Simulation summary

* the second intermediate in the aqueous cleavage of the Si-N bond of SiH-NH at a corner of the cage Si4(NH)6, whose other corners bear H (a cluster model of silicon nitride) by acid hydrolysis with H3O⁺, 3 further explicit waters, etchant at 1 mol/L, associative path; at this point: adduct: ωB97M-V/SMD//B3LYP-D4 (remark: a structure keeps a stray imaginary mode) Wiberg bond order (WBO) of the silicon–nitrogen bond to the leaving group 0.37, IAO net charge q(Si) of the central atom 1.48 e, IAO partial charge of the leaving nitrogen atom -0.96 e, Wiberg index of the Si–O bond just formed 0.46
* the second transition state in the aqueous cleavage of the Si-N bond of Si(OH)3-N(CH3)2 (a cluster model of SiCN) by HF with H3O⁺, 3 further explicit waters, etchant at 1 mol/L, its parts already together, associative path; at this point: Si-N breaks and H transfer: ωB97M-V/SMD//B3LYP-D4 Wiberg bond order (WBO) of the silicon–nitrogen bond to the leaving group 0.07, IAO net charge q(Si) of the central atom 1.99 e, IAO partial charge of the leaving nitrogen atom -0.51 e
* fourth transition state in the aqueous cleavage of the Si-N bond of Si(NHSiH3)(OH)2-NHSiH3 (a cluster model of silicon nitride) by water (helped by H3PO4), 3 further explicit waters, etchant at 1 mol/L, associative path; at this point: Si-N breaks: ωB97M-V/SMD//B3LYP-D4 Wiberg bond order (WBO) of the silicon–nitrogen bond to the leaving group 0.16, IAO net charge q(Si) of the central atom 1.87 e, IAO partial charge of the leaving nitrogen atom -0.99 e
* fourth transition state in the aqueous cleavage of the Si-N bond of Si(OH)3-NH2 (a cluster model of silicon nitride) by water, 6 further explicit waters, in pure water, associative path; at this point: Si-N breaks: ωB97M-V/SMD//B3LYP-D4 Wiberg bond order (WBO) of the silicon–nitrogen bond to the leaving group 0.17, IAO net charge q(Si) of the central atom 1.90 e, IAO partial charge of the leaving nitrogen atom -0.82 e
* fourth transition state in the aqueous cleavage of the Si-N bond of SiF3-NHSiH3 (a cluster model of silicon nitride) by H2PO4⁻, 3 further explicit waters, etchant at 1 mol/L, associative path; at this point: Si-N breaks: ωB97M-V/SMD//B3LYP-D4 Wiberg bond order (WBO) of the silicon–nitrogen bond to the leaving group 0.06, IAO net charge q(Si) of the central atom 1.99 e, IAO partial charge of the leaving nitrogen atom -1.02 e
* second intermediate minimum on the reaction profile for Si–N scission by HF2⁻ in the water-solvated silicon nitride model cluster SiF3-NH2, 3 further explicit waters, etchant at 1 mol/L, associative path; at this point: adduct: ωB97M-V/SMD//B3LYP-D4 Wiberg bond order (WBO) of the silicon–nitrogen bond to the leaving group 0.49, IAO net charge q(Si) of the central atom 2.08 e, IAO partial charge of the leaving nitrogen atom -0.80 e
* second transition state in the aqueous cleavage of the Si-N bond of Si(OH)3-NH2 (a cluster model of silicon nitride) by water, 1 further explicit water, in pure water, associative path; at this point: Si-N breaks: ωB97M-V/SMD//B3LYP-D4 Wiberg bond order (WBO) of the silicon–nitrogen bond to the leaving group 0.19, IAO net charge q(Si) of the central atom 1.91 e, IAO partial charge of the leaving nitrogen atom -0.82 e
* fourth intermediate in the aqueous cleavage of the Si-N bond of Si(NH2)2F-NHSiH3 (a cluster model of silicon nitride) by HF2⁻, 1 further explicit water, etchant at 1 mol/L, associative path; at this point: adduct: ωB97M-V/SMD//B3LYP-D4 Wiberg bond order (WBO) of the silicon–nitrogen bond to the leaving group 0.42, IAO net charge q(Si) of the central atom 1.87 e, IAO partial charge of the leaving nitrogen atom -0.97 e
* second transition state in the aqueous cleavage of the Si-N bond of SiF3-NH2 (a cluster model of silicon nitride) by F⁻, 3 further explicit waters, etchant at 1 mol/L, associative path; at this point: Si-O forms: ωB97M-V/SMD//B3LYP-D4 Wiberg bond order (WBO) of the silicon–nitrogen bond to the leaving group 0.70, IAO net charge q(Si) of the central atom 1.99 e, IAO partial charge of the leaving nitrogen atom -1.01 e, Wiberg index for the partially formed Si-O bond 0.10
* third intermediate in the aqueous cleavage of the Si-N bond of Si(NH2)3-NHSi(OH)3 (a cluster model of silicon nitride) by OH⁻, 3 further explicit waters, etchant at 1 mol/L, associative path; at this point: adduct: ωB97M-V/SMD//B3LYP-D4 Wiberg bond order (WBO) of the silicon–nitrogen bond to the leaving group 0.47, IAO net charge q(Si) of the central atom 1.73 e, IAO partial charge of the leaving nitrogen atom -0.95 e, Wiberg index of the Si–O bond just formed 0.71
* third transition state in the aqueous cleavage of the Si-N bond of Si(NH2)2(OH)-NHSiH3 (a cluster model of silicon nitride) by F⁻, 3 further explicit waters, etchant at 1 mol/L, associative path; at this point: Si-N breaks and H transfer: ωB97M-V/SMD//B3LYP-D4 Wiberg bond order (WBO) of the silicon–nitrogen bond to the leaving group 0.20, IAO net charge q(Si) of the central atom 1.82 e, IAO partial charge of the leaving nitrogen atom -0.98 e
* fifth intermediate in the aqueous cleavage of the Si-N bond of Si(NH2)3-NH2 (a cluster model of silicon nitride) by water (helped by HF), 3 further explicit waters, etchant at 1 mol/L, associative path; at this point: adduct: ωB97M-V/SMD//B3LYP-D4 Wiberg bond order (WBO) of the silicon–nitrogen bond to the leaving group 0.43, IAO net charge q(Si) of the central atom 1.74 e, IAO partial charge of the leaving nitrogen atom -0.76 e, Wiberg index of the Si–O bond just formed 0.72